DFT results

Compound; Case; Method; Remark; Result
pristine Ru(10-10); "reaction BuSH → SBu* + H* (by S-H scission; BuSH = butanethiol), supercell area of 0.92 nm²"; optB88-vdW//r2SCAN+rVV10; "not checked against measurements; its electronic state is in doubt; r2SCAN+rVV10's magnetism here may be an artefact"; reaction energy to the adsorbed products, relative to the separated reactants -3.04 eV
reaction Mo(CH2CHCH2)* + H* → Mo* + CH3CHCH2* on Mo(111); -; RPBE//rev-vdW-DF2; this method puts whole depositions too far uphill; reaction energy E_rxn, non-interacting separate adsorbates 0.67 eV